Simulation summary

Al(CH₃)₃ on Me-amd-precovered Ru(0001) (3.1 Me-amd/nm²), 1.59 nm² cell, Me-amd: N,N'-dimethylacetamidinate | rev-vdW-DF2 (remark: this method missed its lab check on clean surfaces; a pose with a barely broken bond is lower; an adsorbed state may be short-lived; it may split as it lands) | ΔE_ads (negative for stable adsorption): -0.48 eV
O3 adsorbed on Rh(111) precovered with 9.9 CO per nm², 1.01 nm² cell | r2SCAN+rVV10//rev-vdW-DF2 (remark: the same calculation in rev-vdW-DF2 missed its lab check on clean surfaces; it may split as it lands; the slab's lower magnetic state isn't used) | ΔE_ads (negative for stable adsorption): -2.53 eV
SiF₄ adsorbed on hydroxylated m-HfO₂(001), 7.6 bridging OH nm⁻², undissociated, 0.95 molecules/nm² | ωB97M-V//r2SCAN+rVV10 (remark: not checked against measurements) | binding energy to the surface (negative if bound): -1.54 eV
Mo(PhEt)2 adsorbed on Mo(321) precovered with 7.8 O per nm², 1.67 nm² cell, PhEt: ethylbenzene | RPBE//rev-vdW-DF2 (remark: the same calculation in rev-vdW-DF2 missed its lab check on clean surfaces; a pose with a barely broken bond is lower; an adsorbate's ring lies on the surface, and has nearly left its metal; an adsorbed state may be short-lived) | ΔE_ads (negative for stable adsorption): 0.68 eV